DFT results

ZnTa2N4 (space group Fd-3m)
functional: r²SCAN
crystal density: 9.66 g/cm3
E_compound − E_competing phases: 30 meV/atom
E_coh per atom: 6.21 eV per atom

cation-ordered rock-salt Li3NbO4
functional: r²SCAN
crystal density: 3.99 g/cm3
E_compound − E_competing phases: -35 meV/atom
E_coh per atom: 5.44 eV per atom

FeTa3N6 (space group Pnma)
functional: r²SCAN
net magnetization: 0.00 μB/atom

Ti2W3C3(10-14) surface (space group R-3m, no. 166)
functional: r²SCAN
surface energy σ: 2.07 J m⁻²

Cu2P4S11 (space group C2, no. 5)
functional: r²SCAN
incompressibility: 30 GPa

Nb16CrAl7C8 (space group P-6m2, no. 187), double counting: fixed, bands: r2scan, kelvin: 600
functional: r2SCAN+DMFT at 600 K with a fixed double counting
smaller of the magnetic-ion shares of the valence and conduction band edge states in DMFT, taken as 0 when no gap exists or a wide band sets it: 0.00 %

Ni5SbS2 (space group I4/mmm, no. 139)
functional: r²SCAN
net magnetization: 0.00 μB/atom

PbMg2O4 (space group Pmma)
functional: r²SCAN
incompressibility: 134 GPa

TiFe3C (space group Pm-3m)
functional: PBEsol
formation energy from the elements: -0.32 eV per atom

YZn2MoO6 (space group Pc, no. 7)
functional: r²SCAN
theoretical direct band gap: 0.49 eV

HfFeSi3 (space group C222_1, no. 20)
functional: r²SCAN
net magnetization: 0.00 μB/atom

RuSi2 (space group P4/mmm)
functional: r²SCAN
V/N: 14.3 Å³/atom

RhO2 (space group P-3m1, no. 164)
functional: r²SCAN
remark: the magnetic order is undecided
maximum atomic magnetic moment μ_max: 0.23 μB
μ0M: 0.00 T
magnitude of the spin polarisation P at the Fermi energy: 0.00 %
energy of the lowest non-ferromagnetic order relative to the ferromagnetic state: -2.6 meV per magnetic atom

LiMgCoMo3N6 (space group P-6c2, no. 188)
functional: r²SCAN
net magnetization: 0.00 μB/atom

Nb3Ge5 (space group C2/c, no. 15)
functional: r²SCAN
formation energy from the elements: -0.31 eV per atom

NiMoN2 (space group P63/mmc)
functional: r²SCAN
formation energy from the elements: -0.33 eV per atom

Co2N (space group Pn-3m, no. 224)
functional: r²SCAN
net magnetization: 0.00 μB/atom

MoCo (space group Cmme), double counting: fixed, bands: r2scan, kelvin: 600
functional: r2SCAN+DMFT at 600 K with a fixed double counting
smaller of the magnetic-ion shares of the valence and conduction band edge states in DMFT, taken as 0 when no gap exists or a wide band sets it: 0.00 %

ScW4B (space group Cmcm, no. 63)
functional: r²SCAN
remark: the magnetic order is undecided
maximum atomic magnetic moment μ_max: 0.72 μB
μ0M: 0.08 T
magnitude of the spin polarisation P at the Fermi energy: 2 %
energy of the lowest non-ferromagnetic order relative to the ferromagnetic state: 0.0 meV per magnetic atom

NaSc3Sb2O8 (space group P-3m1)
functional: diffusion Monte Carlo on cohesion (with LDA's fixed nodes, against r2SCAN+rVV10)
ΔE_coh (DMC − DFT): -0.26 eV per atom

Fr2NiFeO4 (space group P2_1/m, no. 11)
functional: r2SCAN+U
theoretical bandgap energy: 1.85 eV

Sb2SiS5 (space group P2_12_12, no. 18)
functional: r2SCAN+rVV10
V/N: 26.4 Å³/atom

BaLaMoReO6 (space group C2/m, no. 12)
functional: HSE06
theoretical bandgap energy: 2.18 eV

CrGe2 (space group P4/mmm, no. 123)
functional: r²SCAN
maximum atomic magnetic moment μ_max: 2.17 μB
μ0M: 0.00 T
magnitude of the spin polarisation P at the Fermi energy: 0.00 %
energy of the lowest non-ferromagnetic order relative to the ferromagnetic state: -26.6 meV per magnetic atom

MgCd2As2 (space group P4_2/nmc, no. 137)
functional: r2SCAN+rVV10
gravimetric O2 uptake in the first step: 4.0 %

YCo3Ti2N4 (space group R-3m)
functional: r²SCAN
formation energy from the elements: -0.82 eV per atom

VTe2 (space group Pnnm)
functional: HSE06
theoretical bandgap energy: 0.83 eV

HfTaOs4Al2 (space group P4/mmm, no. 123)
functional: r²SCAN
net magnetization: 0.00 μB/atom

TbInSiO5 (space group C2/c, no. 15)
functional: r2SCAN+rVV10
crystal density: 6.21 g/cm3
E_compound − E_competing phases: 13 meV/atom

Ti2MnFeRuCu (space group P4/nmm, no. 129)
functional: r²SCAN
crystal density: 7.57 g/cm3
E_compound − E_competing phases: 33 meV/atom
E_coh per atom: 4.94 eV per atom
D(EF): 0.45 per eV per atom

CrNbVO6 (space group P4_2nm, no. 102)
functional: r2SCAN+U
net magnetization: 0.44 μB/atom

Ni3Mo8N12 (space group C2/m, no. 12)
functional: r²SCAN
incompressibility: 278 GPa